First-principles data

At the vdW-DF2 level, AlI3 adsorbed on bare Cu(111) (coverage 1.14 per nm², intact) (remark: partly dissociated, with a bond stretched by over 18%) shows a shortest adsorbate–surface Al–Cu distance of 2.62 angstrom.